Cu2PF in P-4m2, no. 115 / revPBE / frequency of the lowest Γ-point optical mode (negative values denote imaginary frequencies) -25.58 1/cm
Sr2Pd4As2SbP in P4mm, +2.4% biaxial strain in the (100) plane / rSCAN / density of states within about 0.2 eV of the Fermi energy 0.427 states/eV per atom
Ba3HfTi2O9 in Cmmm, no. 65, ε_[100] = -1%, uniaxial / PBE / calculated band gap 2.02 eV
ordered Sn0.75Ge0.25Se in Pm, no. 6 / rev-vdW-DF2 / volume 26.3 Å^3/atom
In7PAs3Sb3 in Imm2, no. 44, -2% equibiaxial strain in (001) / PBE / volume 31.4 Å^3/atom
InGaSSe in R3m, no. 160, ε_[11-20] = +3%, uniaxial / MACE-MPA-0+D3(BJ) (machine-learned potential) / volume 26.5 Å^3/atom
In2AlP2As in I-4m2 / MACE-MPA-0 (machine-learned potential) / C44 41.45 GPa
CaLaBi2O6 in Fm-3m, no. 225, in the CaLaTi2O6 lattice / PBE / average nearest-neighbor distance ⟨d_NN⟩ 2.122 angstrom / average of the 6 shortest interatomic distances from the Bi site 1.960 angstrom
TaVN2 in P-6, at 6 GPa / PBEsol / density of states within about 0.4 eV of the Fermi energy 0.220 states/eV per atom
InGaSeTe in Ima2, no. 46 / r2SCAN / longest center-to-vertex distance in the Te coordination polyhedron 2.833 angstrom
PdTe2 in P-3m1, no. 164 / optB88-vdW / calculated band gap 0.00 eV; vs measured: band gap 0 eV (C6, a metal, no gap)
Heusler Co2MnSi / LDA / net magnetization 1.25 Bohr magnetons per atom; vs measured: saturation moment per atom 1.27 μB
YSc2InN4 in Pmm2, no. 25, -1% equibiaxial strain in (001) / rSCAN / calculated band gap 1.08 eV
Ga2NAs in P3m1, no. 156, +1% equibiaxial strain in (10-10) / PBEsol / calculated band gap 0.00 eV
ordered SnS0.5Se1.5 in P-3m1, no. 164, in the W2SSe3 lattice / PBE+D3(BJ) / average nearest-neighbor distance ⟨d_NN⟩ 2.681 angstrom / average of the 6 shortest interatomic distances from the Sn site 2.797 angstrom
SnPtS4 in P2/m, +1% biaxial strain in the (100) plane / PBE+D3(BJ) / strain energy 2.129 meV per atom / avg. in-plane stress (+ = tension) 1.691 GPa